AgAu2Pt (F-43m) was studied in PET-MAD-S 1.6 (machine-learned potential), where its lowest zone-center optical phonon frequency (negative if imaginary) equals 83.09 1/cm.